{"formula": "Hf2PbN", "sg": "P63/mmc", "xc": "r2SCAN+SOC", "calculated band gap [eV]": 0.00}